First-principles data

- gaseous Si(CF3)F2, name: difluoro(trifluoromethyl)silicon: binary-encounter-Bethe (BEB) theory on G0W0 levels//ωB97X-D3(BJ) (remark: not checked against measurements) Maxwellian-averaged ionization rate coefficient at an electron temperature of 2 eV 5.4e-17 m³/s, Maxwellian-averaged ionization rate coefficient at an electron temperature of 3 eV 5.9e-16 m³/s, Maxwellian-averaged ionization rate coefficient at an electron temperature of 5 eV 5.5e-15 m³/s, Maxwellian-averaged ionization rate coefficient at an electron temperature of 10 eV 4.1e-14 m³/s
- H₃PO₄ attack on the Si-O bond of Si(OH)₂-O in the Si(OH)₂O(SiH₂O)₄ ring, a cluster model of SiO₂, in water with H₃O⁺ present, 1 M pre-complexed etchant, +3 explicit H2O, associative route, alternative to the lowest route found: PBE0-D3(BJ)/SMD//B3LYP-D4 (remark: this method missed its lab check; the vibrations don't confirm a saddle) Gibbs free energy barrier at 25 °C (largest rise from the reactants or any preceding minimum) 73.1 kJ mol⁻¹